First-principles data

At the rev-vdW-DF2//r²SCAN+rVV10 level, the reaction AlH3* → Al vacancy + AlH3(g) at a top Al atom (originally bonded to 6 F) on α-AlF3(01-12) at its sixfold site (1.92 nm² cell) (remark: not checked against measurements) shows a desorption energy of the etch product of 3.87 eV.
According to HSE06 (relaxed in HSE06), H interstitial in amorphous In-Zn-O (In:Zn = 1:5) (simulation cell of 150 atoms, sample ID 6, Fermi level at the conduction band bottom, energies vs. ½H2) (remark: a learned potential made the glass; the activation energy is too high, to judge by measurements) has a lowest formation energy plus long-range migration barrier (charge +1) of 0.00 eV.
According to harmonic transition-state theory on r²SCAN+rVV10//rev-vdW-DF2, the reaction Ir(EtCp)(CO)2* → Ir(cyclo[C(CHCH3)CHCHCHCH])(CO)2* + H* on Ir(111) (remark: the same calculation in rev-vdW-DF2 missed its lab check on barriers; an adsorbate's ring lies on the surface, and has nearly left its metal) has a log10 of the forward rate constant in s⁻¹ (200 °C) of 8.2, a log10 of the forward rate constant in s⁻¹ (300 °C) of 9.1, a log10 of the forward rate constant in s⁻¹ (400 °C) of 9.7 and a log10 of the backward rate constant in s⁻¹ (300 °C, per site at unit coverages) of 1.2.
At the LAK on r²SCAN geometries level, an O atom (bonded to 3 In and 1 Ga; 2.85 Å from the defect) at an O vacancy holding one H (charge +1; as H on metal; the missing O was bonded to 1 In and 2 Ga; nearest metals Ga at 1.8 Å, Ga at 2.0 Å, In at 2.6 Å, In at 3.3 Å and In at 3.3 Å) in amorphous oxide of In and Ga in the atomic ratio 2:1 (remark: such values missed their lab check; a learned potential made the glass) shows a quadrupole coupling C_Q of ¹⁷O of 2.09 MHz.
According to TASK, V_O–H complex near the a-ZrO2/a-Al2O3 interface (in the amorphous ZrO2, 1.8 Å away from interface 1) (remark: one site in one model; shallow levels aren't counted; the passivant doesn't stay bonded at the defect; its depth differs with its charge) has a stable charge with the Fermi level at the VBM of amorphous ZrO2 of 3 e and a stable charge with the Fermi level at the CBM of amorphous ZrO2 of 1 e.
At the r²SCAN level, an In atom (bonded to 5 O; 2.63 Å from the defect) at an O vacancy (charge +2; the missing O was bonded to 3 In and 1 Zn; nearest metals Zn at 2.1 Å, In at 2.3 Å, In at 2.4 Å, In at 2.6 Å and Ga at 3.8 Å) in amorphous phase of In-Ga-Zn-O with 3:1:1 cation stoichiometry (remark: such values missed their lab check, which had only other elements; a learned potential made the glass) shows a quadrupole coupling C_Q of ¹¹⁵In of -276 MHz and a field-gradient asymmetry η of 0.16.
According to r²SCAN+rVV10, a surface Mo atom (bonded to H and 10 Mo, and to Al of the adsorbate; level with the adsorbate-free surface's top heavy atom; one of 3 alike) beside intact adsorbed AlH3(NMe3) on pristine molybdenum (110) substrate (adsorption density 0.89 nm⁻²) (remark: at best metastable, as a reacted form is lower) has a bond length Mo-H of 1.84 Å, a shortest bond length Mo-Mo of 2.69 Å, a longest bond length Mo-Mo of 3.23 Å and a bond length Mo-Al (to the adsorbate) of 2.58 Å.
At the r²SCAN + T-matrix and Boltzmann transport level, a Nb-for-Ga substitution in GaInZnO4 (R3m) (ordered approximant, net defect charge +2 e, 1×10²⁶ defects/m³, e-ph scattering omitted) (remark: this method missed its lab check on dopants that give free carriers; the defect's scattering is probably a little low; the real, disordered material conducts heat much less well) shows a lattice thermal conductivity at 300 K (along c) of 16.1 W/(m K).
At the r²SCAN level, brittle cleavage along a (0001) sheet of Ta solutes occupying Ru lattice sites in Ru (P63/mmc) (Γ_Ta = 3.95 nm⁻² (1 per 4 primitive 2D cells), cell charge q = 0, cleaved between atomic planes spaced by 2.13 Å) shows a rigid separation energy (at a rigid opening of 2.2 Å) of 5.377 J/m² and a rigid separation energy (rigidly separated, far apart) of 5.898 J/m².
At the one-shot HSE06 on r²SCAN+rVV10 orbitals and geometries level, a freestanding (111) film of cubic-phase CeO2 (fluorite, space group Fm-3m) with a thickness of 6 cation layers (unpassivated slab, 1×2 in-plane supercell, 1 Hf in place of Ce per 102 Å², dopants in the second cation plane) (remark: not checked against measurements; one-shot gaps come out too wide in this compound; the k-mesh can miss a band edge) shows an electron affinity (face near the dopants) of 2.76 eV, an electron affinity (far face) of 2.76 eV and a theoretical band gap (counting any surface states) of 4.36 eV.
According to GGA-PBEsol, zb-AlN with 12.5% of the cations replaced by Ca and 4.17% of the N sites left vacant for charge compensation (zero external stress, random alloy modelled by one Al42Ca6N46 SQS) (remark: not checked against measurements) has a lattice constant a of 4.475 Å.
According to transition-state theory on PBEsol, a single W adatom on Ta(110) with Cr in a quarter of its top layer (remark: not checked against measurements; the added element's arrangement is assumed) has a rate per path of hopping in the easiest direction (25 °C) of 9.6e-21 s⁻¹, a rate per path of hopping in the easiest direction (100 °C) of 3e-14 s⁻¹, a rate per path of hopping in the easiest direction (250 °C) of 7.7e-07 s⁻¹ and a rate per path of hopping in the easiest direction (400 °C) of 0.0098 s⁻¹.